When Sb substituting for P (8-fold site) in MgY2Rh4P3 (C222) (1 in 9) is calculated with r2SCAN+SOC (remark: doubtful: it includes the strain energy of another functional's geometry), the substitutional energy is 0.40 eV.
When the point defect F_B in AlB2-type MgB2 (1 of 48 replaced) is calculated with r2SCAN+SOC, the substitutional energy is -1.62 eV.
When the point defect S_O (site 2 of 3) in tetragonal Sr2SnO4 (P4_2/ncm) (1 of 16 replaced) is calculated with r2SCAN+rVV10, the substitutional energy is 4.05 eV.
We ran HSE06 on the point defect Lu_In in NaCl-type InTe (1 of 16 replaced) and found that its substitutional energy is -2.39 eV.
When the point defect N_C in tetragonal Ge6Si3C (I-4m2) (1 of 5 replaced) is calculated with LDA (remark: doubtful: it includes the strain energy of another functional's geometry), the substitutional energy is -1.30 eV.
We ran LDA on the point defect Se_Te (next to 4 Zn) in trigonal HgZn2S2Te (P3m1) (1 of 8 replaced) (remark: doubtful: it includes the strain energy of another functional's geometry) and found that its substitutional energy is -0.73 eV.
We ran PBEsol on Mn substituting for Cr (6-fold site) in Cr3AgO8 (P-1) (1 in 9) (remark: doubtful: it relaxed to a cell whose proportions differ from the given one's by over 8%) and found that its substitutional energy is 0.96 eV.
We ran PET-OMat-S (machine-learned potential) on the point defect Rh_Co in orthorhombic LaCoC2 (Amm2) (1 of 8 replaced) and found that its substitutional energy is -0.17 eV.
We ran SevenNet-l3i5 (machine-learned potential) on the point defect Zr_U in orthorhombic UWB4 (Cmmm) (1 of 4 replaced) and found that its substitutional energy is -0.47 eV.
When the point defect Ga_Pt (next to 8 Al, 1 Cu, 4 Ni and 1 Pt) in monoclinic Pt2Ni3CuAl6 (Cm) (1 of 6 replaced) is calculated with HSE06 (remark: doubtful: it includes the strain energy of another functional's geometry), the substitutional energy is 2.81 eV.
We ran HSE06 on the point defect Sb_Os in orthorhombic OsBr4 (Cmmm) (1 of 6 replaced) (remark: doubtful: it includes the strain energy of another functional's geometry) and found that its substitutional energy is -1.02 eV.
We ran mBEEF on Sn substituting for Zr in ScHfZr2N (P2/m) (1 in 12) (remark: doubtful: it includes the strain energy of another functional's geometry) and found that its substitutional energy is 0.98 eV.
When Li substituting for Cu in CuFeCoGe2 (P2/c) (1 in 6) is calculated with PBEsol, the substitutional energy is -0.33 eV.
When Mn substituting for Ta in TaCr2 (Fd-3m) (1 in 8) is calculated with r2SCAN, the substitutional energy is 0.79 eV.
When the point defect I_Se in tetragonal MgIn2Se4 (I-4) (1 of 20 replaced) is calculated with MS1 (remark: doubtful: it includes the strain energy of another functional's geometry), the substitutional energy is 1.41 eV.
When the point defect S_N in monoclinic In2Ga2NSb3 (C2) (1 of 4 replaced) is calculated with r2SCAN, the substitutional energy is -1.15 eV.
We ran PBEsol on the point defect S_O in monoclinic PNO (Cc) (1 of 12 replaced) and found that its substitutional energy is 3.57 eV.
When B substituting for C (site 7 of 8) in W3Si5C8 (Pm) (1 in 16) is calculated with PBEsol, the substitutional energy is 0.65 eV.
When the point defect N_S (site 2 of 3) in enargite Cu3AsS4 (1 of 16 replaced) is calculated with PBEsol, the substitutional energy is 1.68 eV.
When the point defect Ni_Ir in tetragonal Hf2TaIr (P4/mmm) (1 of 8 replaced) is calculated with PBEsol, the substitutional energy is 0.89 eV.
We ran r2SCAN+rVV10 on Br substituting for S (site 4 of 8) in WMo4S8Se2 (Cm) (1 in 24) and found that its substitutional energy is 1.53 eV.
We ran LDA on the point defect Ga_Mg (site 2 of 2) in rhombohedral Mg2ZnWO6 (R3) (1 of 8 replaced) (remark: doubtful: it includes the strain energy of another functional's geometry) and found that its substitutional energy is 3.30 eV.
We ran r2SCAN+D3(BJ)-ATM on the point defect Br_S (next to 1 Ag, 2 Y and 1 Zr) in orthorhombic YAgZrS4 (Imma) (1 of 16 replaced) and found that its substitutional energy is 0.14 eV.
When the point defect Bi_Se (4-fold site) in orthorhombic CaY2Se4 (Imma) (1 of 32 replaced) is calculated with PBEsol, the substitutional energy is 3.31 eV.